First-principles data

Within r²SCAN+rVV10, tetragonal (P42/nmc) HfO2 with La on 12.5% of the cation sites, Ge on 6.25% of the cation sites and compensating vacancies on 3.12% of the O sites (stress-free, one quasi-random Hf26La4Ge2O62 cell) (remark: the tetragonal cell is distorted, and is tetragonal only on average) is found to have a density of 9.613 g/cm³ and an effective polar phonon frequency of 254 cm-1.
Within r²SCAN+rVV10, Mg-doped tetragonal (P42/nmc) Hf$_{0.5}$Zr$_{0.5}$O$_2$ with Mg on 6.25% of cation sites and compensating vacancies on 3.12% of O sites (coherent with the (001) plane of the polar phase at +2% biaxial strain, in its own most stable orientation, one SQS supercell (Hf$_{15}$Zr$_{15}$Mg$_2$O$_{62}$)) (remark: the tetragonal cell is distorted, and is tetragonal only on average) is found to have a density of 7.670 g/cm³ and an effective polar phonon frequency of 218 cm-1.
Within r²SCAN+rVV10, Ga-doped tetragonal (P42/nmc) Hf$_{0.5}$Zr$_{0.5}$O$_2$ with Ga on 6.25% of cation sites and compensating vacancies on 1.56% of O sites (coherent with the (001) plane of the polar phase at -2% biaxial strain, in its own most stable orientation, one SQS supercell (Hf$_{15}$Zr$_{15}$Ga$_2$O$_{63}$)) (remark: the tetragonal cell is distorted, and is tetragonal only on average) is found to have a density of 8.164 g/cm³ and an effective polar phonon frequency of 242 cm-1.
polar orthorhombic (Pca21) ZrO$_2$ with Y on 6.25% of the cation sites and compensating vacancies on 1.56% of the O sites, with the dopants filling adjacent cation planes in turn, normal to the polar phase's b axis (unstrained Zr$_{30}$Y$_2$O$_{63}$ supercell) was studied in r²SCAN+rVV10, where its density equals 5.943 g/cm³ and its effective polar phonon frequency equals 295 cm-1.
wurtzite-structure AlN containing 16.7 at.% calcium and 16.7 at.% titanium relative to total cations ((0001)-oriented film at -2% biaxial strain, single Al$_{32}$Ca$_8$Ti$_8$N$_{48}$ special quasirandom structure) was studied in r²SCAN+rVV10, where its density equals 3.398 g/cm³, its ω$_{eff}$,⊥ of the polar phonons (⊥ c) equals 598 cm-1 and its effective polar phonon frequency (∥ c) equals 518 cm-1.
Within rev-vdW-DF2, solid Mg2(dmamp)2(acac)2 (molecular crystal, space group P-1, 1 formula unit per primitive cell) is found to have a density of 1.198 g/cm³ and a lowest Γ-point optical phonon wavenumber of 28 cm-1.
Within r²SCAN+rVV10, polar orthorhombic (Pca21) HfO2 with La on 6.25% of the cation sites and compensating vacancies on 1.56% of the O sites ((111) film at -2% biaxial strain, one quasi-random Hf30La2O63 cell) is found to have a density of 10.420 g/cm³ and an effective polar phonon frequency of 305 cm-1.
Within DFT-PBEsol, randomly placed Mo atoms on Al sites in ruthenium aluminide (RuAl) in Pm$\bar{3}$m (concentration 24% on the aluminum sublattice, 11.8 per 100 sites overall) is found to have a density of 8.87 g/cm³ and a relative volume difference from the pristine crystal with the same number of sites (uncertain by 0.5 percentage points or more) of 2.4 %.
Within r²SCAN+rVV10, Na-substituted wurtzite Zn$_{0.67}$Mg$_{0.33}$O, 4.17% on cation sites, with 2.08% of O sites vacant to compensate (zero external stress, random alloy modelled by one Zn$_{30}$Mg$_{16}$Na$_2$O$_{47}$ SQS) is found to have a density of 4.588 g/cm³, an ω$_{eff}$,⊥ of the polar phonons (⊥ c) of 438 cm-1 and an effective polar phonon frequency (∥ c) of 389 cm-1.
the amorphous phase of Ti$_{42}$C$_{17}$N$_{41}$ (non-spin-polarized) was studied in PBEsol on rescaled r²SCAN cells (remark: not checked against measurements; a learned potential made the glass), where its density equals 4.35 g/cm³.
Within r²SCAN+rVV10, wurtzite AlN with Mg on 8.33% of the cation sites and Hf on 8.33% of the cation sites ((0001) film at 0% biaxial strain, one quasi-random Al40Mg4Hf4N48 cell) is found to have a density of 4.073 g/cm³, an ω$_{eff}$,⊥ of the polar phonons (⊥ c) of 644 cm-1 and an effective polar phonon frequency (∥ c) of 551 cm-1.
Within DFT-PBEsol, randomly placed Cu atoms on Ta sites in ditantalum nitride (Ta$_2$N) in P$\bar{3}$m1 (concentration 5% on the tantalum sublattice, 3.0 per 100 sites overall) is found to have a density of 15.4 g/cm³ and a relative volume difference from the pristine crystal with the same number of sites (uncertain by 0.5 percentage points or more) of -0.6 %.
Pca2₁ ZrO$_2$ with 6.25% Y on cation sites, compensated by vacancies on 1.56% of O sites (zero external stress, random alloy modelled by one Zr$_{30}$Y$_2$O$_{63}$ SQS) was studied in r²SCAN+rVV10, where its density equals 5.942 g/cm³ and its effective polar phonon frequency equals 298 cm-1.
Within DFT-PBEsol, randomly placed Al vacancies in Al$_3$Hf intermetallic in I4/mmm (D0₂₂ structure, 6.2 defects per 100 lattice sites, i.e. 8% of the Al sublattice) is found to have a density of 6.27 g/cm³ and a relative volume difference from the pristine crystal with the same number of sites (uncertain by 0.5 percentage points or more) of -1.2 %.
Within r²SCAN+rVV10, wurtzite-structure GaN containing 8.33 at.% zinc and 8.33 at.% zirconium relative to total cations ((0001)-oriented film at 0% biaxial strain, single Ga$_{40}$Zn$_4$Zr$_4$N$_{48}$ special quasirandom structure) is found to have a density of 6.051 g/cm³, an ω$_{eff}$,⊥ of the polar phonons (⊥ c) of 535 cm-1 and an effective polar phonon frequency (∥ c) of 466 cm-1.
Pca2₁ HfO$_2$ with 3.12% Ca on cation sites, compensated by vacancies on 1.56% of O sites ((111)-oriented film at -2% biaxial strain, single Hf$_{31}$CaO$_{63}$ special quasirandom structure) was studied in r²SCAN+rVV10, where its density equals 10.499 g/cm³ and its effective polar phonon frequency equals 320 cm-1.
wurtzite-structure AlN with 8.33% of its cation sites occupied by Y ((0001)-oriented film at -3% biaxial strain, single Al$_{44}$Y$_4$N$_{48}$ special quasirandom structure) was studied in r²SCAN+rVV10, where its density equals 3.662 g/cm³, its ω$_{eff}$,⊥ of the polar phonons (⊥ c) equals 673 cm-1 and its effective polar phonon frequency (∥ c) equals 612 cm-1.
Within rev-vdW-DF2, solid C12H32N4Si (SMILES CC(C)N[Si](NC(C)C)(NC(C)C)NC(C)C) (molecular crystal, space group C2, 1 formula unit per primitive cell) is found to have a density of 1.086 g/cm³, a unit-cell length along the unique axis of 5.042 Å and a lowest Γ-point optical phonon wavenumber of 53 cm-1.
Within r²SCAN+rVV10, Al-doped polar orthorhombic (Pca2_1) HfO$_2$ with Al on 6.25% of cation sites, compensating vacancies on 1.56% and uncompensated vacancies on 3.12% of the O sites (zero external stress, random alloy modelled by one Hf$_{30}$Al$_2$O$_{61}$ SQS) is found to have a density of 10.174 g/cm³ and an effective polar phonon frequency of 310 cm-1.
Within r²SCAN+rVV10, Hf$_{0.5}$Zr$_{0.5}$O$_2$ with the monoclinic P21/c structure, Er acceptors on 6.25% of the cation sublattice, O-site vacancies (1.56%) providing charge compensation (coherent with the (111) plane of the polar phase at +2% biaxial strain, in its own most stable orientation, one SQS supercell (Hf$_{15}$Zr$_{15}$Er$_2$O$_{63}$)) is found to have a density of 8.245 g/cm³ and an effective polar phonon frequency of 338 cm-1.
Within DFT-PBEsol, randomly placed interstitial H atoms in nickel monosilicide (NiSi) in Pnma (6.2 for every 100 atomic sites of the perfect crystal) is found to have a density of 6.01 g/cm³ and a relative volume difference from the pristine crystal with the same number of sites (uncertain by 0.5 percentage points or more) of 1.5 %.
wurtzite AlN with Li on 2.08% of the cation sites and Hf on 4.17% of the cation sites (stress-free, one quasi-random Al45Hf2LiN48 cell) was studied in r²SCAN+rVV10, where its density equals 3.686 g/cm³, its ω$_{eff}$,⊥ of the polar phonons (⊥ c) equals 662 cm-1 and its effective polar phonon frequency (∥ c) equals 592 cm-1.
the solid phase of Ho(C$_5$H$_5$)$_3$ (molecules joined by long bonds, space group P21/c, 8 formula units per primitive cell) was studied in rev-vdW-DF2, where its density equals 2.133 g/cm³ and its unit-cell length along the unique axis equals 14.051 Å.
Randomly placed Si atoms on W sites in tungsten disilicide (WSi$_2$) in I4/mmm (concentration 10% on the tungsten sublattice, 3.2 per 100 sites overall) was studied in DFT-PBEsol, where its density equals 9.25 g/cm³ and its relative volume difference from the pristine crystal with the same number of sites (uncertain by 0.5 percentage points or more) equals 0.9 %.
Within DFT-PBEsol, randomly placed Si vacancies in titanium disilicide (TiSi$_2$) in Cmcm (concentration 18% on the silicon sublattice, 12.1 per 100 sites overall) is found to have a density of 3.85 g/cm³ and a relative volume difference from the pristine crystal with the same number of sites (uncertain by 0.5 percentage points or more) of -3.3 %.
methyl-terminated OSG (SiCOH) with Me/Si ≈ 0.67 (Si$_{27}$C$_{18}$O$_{45}$H$_{54}$ cell) (5 cells, 144 atoms per cell) was studied in r²SCAN+rVV10 (remark: the glass is a bond-switching model), where its density equals 1.61 g/cm³.
Within r²SCAN+rVV10, polar orthorhombic (Pca21) Hf0.5Zr0.5O2 with B on 6.25% of the cation sites and compensating vacancies on 1.56% of the O sites (stress-free, one quasi-random Hf15Zr15B2O63 cell) is found to have a density of 7.865 g/cm³ and an effective polar phonon frequency of 308 cm-1.
solid Ce(C5HMe4)3 (C5HMe4 has SMILES Cc1c(C)c(C)[cH-]c1C) (molecular crystal, SG R$\bar{3}$, 2 f.u./primitive cell) was studied in rev-vdW-DF2, where its density equals 1.445 g/cm³, its lattice constant a equals 15.635 Å, its lattice constant c equals 16.405 Å and its lowest Γ-point optical phonon wavenumber equals 31 cm-1.
Within r²SCAN+rVV10, Zn,O-codoped wurtzite Al$_{0.67}$Sc$_{0.33}$N with 4.17% of the cation sites occupied by Zn and 4.17% of the anion sites by O (zero external stress, random alloy modelled by one Al$_{30}$Sc$_{16}$Zn$_2$N$_{46}$O$_2$ SQS) is found to have a density of 3.508 g/cm³, an ω$_{eff}$,⊥ of the polar phonons (⊥ c) of 605 cm-1 and an effective polar phonon frequency (∥ c) of 453 cm-1.
Within r²SCAN+rVV10, wurtzite-structure AlN containing 25 at.% beryllium and 25 at.% silicon relative to total cations (zero external stress, random alloy modelled by one Al$_{24}$Be$_{12}$Si$_{12}$N$_{48}$ SQS) is found to have a density of 3.247 g/cm³, an ω$_{eff}$,⊥ of the polar phonons (⊥ c) of 652 cm-1 and an effective polar phonon frequency (∥ c) of 625 cm-1.
solid Ga2(C2H7N2)2H4 (C2H7N2 has SMILES CN(C)[NH-]) (molecular crystal, space group Cc, 2 formula units per primitive cell) was studied in rev-vdW-DF2, where its density equals 1.659 g/cm³, its unit-cell length along the unique axis equals 19.496 Å and its lowest Γ-point optical phonon wavenumber equals 37 cm-1.
Dy-doped tetragonal (P42/nmc) Hf$_{0.5}$Zr$_{0.5}$O$_2$ with Dy on 12.5% of cation sites and compensating vacancies on 3.12% of O sites (zero external stress, random alloy modelled by one Hf$_{14}$Zr$_{14}$Dy$_4$O$_{62}$ SQS) was studied in r²SCAN+rVV10 (remark: the tetragonal cell is distorted, and is tetragonal only on average; nearer to cubic than to tetragonal), where its density equals 8.351 g/cm³ and its effective polar phonon frequency equals 255 cm-1.